compound & space group & functional & remark & result \\
\hline
IrBaGe & P4/nmm, no. 129 & r²SCAN+rVV10 & - & bulk modulus B 34 GPa \\
Pt2BaGe & Pnma, no. 62 & r2SCAN & - & Ba 5d partial density of states at the Fermi level per eV per Ba atom 0.40; Pt 5d partial density of states at the Fermi level per eV per Pt atom 0.23; Ge 4s partial density of states at the Fermi level per eV per Ge atom 0.038; Ge 4p partial density of states at the Fermi level per eV per Ge atom 0.55 \\
Cu2MgSrSi2 & P-3m1, no. 164 & r2SCAN & - & stiffness matrix element C11 180 GPa; stiffness matrix element C12 41.4 GPa; stiffness matrix element C13 38.0 GPa; stiffness matrix element C33 112 GPa; stiffness matrix element C44 41.4 GPa; stiffness matrix element C14 10.0 GPa \\
Al3MoZr2 & R-3m, no. 166 & r2SCAN & - & average Bader volume per Zr atom 16.5 Å3; average Bader volume per Mo atom 27.5 Å3; average Bader volume per Al atom 15.6 Å3 \\
Cd3AgCa4 & R-3m, no. 166 & r2SCAN & - & wavelength of the reflectance dip 610 nm; reflectance R(λ_dip) 38 % \\
Zn2Pt9Sb & P4/mmm, no. 123 & r2SCAN & - & shear modulus of elasticity 73.1 GPa; Young's modulus 198 GPa; transverse contraction ratio 0.35; density 18.1 g cm⁻³; bulk modulus under hydrostatic loading 227 GPa; Ranganathan–Ostoja-Starzewski anisotropy index 0.17 \\
Al5IrRhLa & Imm2, no. 44 & r2SCAN & metallic, and in good metals electrons carry most of the heat & B/G ratio 2.05; vl 5.03 km s⁻¹; vt 2.74 km s⁻¹; average acoustic velocity 3.05 km s⁻¹; Debye temperature TD 344 K; lower limit of lattice thermal conductivity 0.84 W/m·K \\
VAu6Zn & P4/mmm & r2SCAN & - & V 3d partial density of states at the Fermi level per eV per V atom 1.29; Au 5d partial density of states at the Fermi level per eV per Au atom 0.088; Zn 3d partial density of states at the Fermi level per eV per Zn atom 0.002 \\